Calculated properties

gas-phase abstraction Ir(EtCp)(CO)2 + NH2 → Ir(cyclo[C(CH2CH2)CHCHCHCH])(CO)2 + NH3; transition-state theory with Eckart tunneling on PW6B95-D3(BJ)//ωB97X-D3(BJ) (remark: not checked against measurements); log10 of the rate constant in cm³ molecule⁻¹ s⁻¹ (100 °C, high-pressure limit) -16.3; log10 of the rate constant in cm³ molecule⁻¹ s⁻¹ (200 °C, high-pressure limit) -15.9; log10 of the rate constant in cm³ molecule⁻¹ s⁻¹ (300 °C, high-pressure limit) -15.5; log10 of the rate constant in cm³ molecule⁻¹ s⁻¹ (400 °C, high-pressure limit) -15.2